First-principles data

According to r2SCAN, an In atom (bonded to 5 O at 2.05 to 2.26 Å) in amorphous InGaZnO4 of low density (4.75 g/cm³) (defect-free, quenched sample 1) (remark: such values missed their lab check, which had only other elements; a learned potential made the glass) has a quadrupole coupling C_Q of ¹¹⁵In of 390 MHz and a field-gradient asymmetry η of 0.48. According to r²SCAN with semicore states, an In atom (bonded to 6 O at 2.11 to 2.28 Å) in a-In-Ga-O (cation ratio In:Ga = 1:1) (pristine, quenched model 3) (remark: such values missed their lab check, which had only other elements; a learned potential made the glass) has a quadrupole coupling C_Q of ¹¹⁵In of 87 MHz.